Computed values

Within r2SCAN+rVV10, the scandium gallium telluride Sc$_2$GaTe (space group #166) is found to have a V/N of 23.0 Å³ per atom.

Within r2SCAN+U, the (001) facet of iron orthogermanate (Fe$_2$GeO$_4$) (space group #227) is found to have an E$_{ad}$ of H$_2$O on a metal(loid) cation of -0.68 eV, an E$_{ad}$ of CO on a metal(loid) cation of -0.51 eV and a ΔΔE_ads(CO − H$_2$O) at a metal/metalloid ion site of 0.18 eV.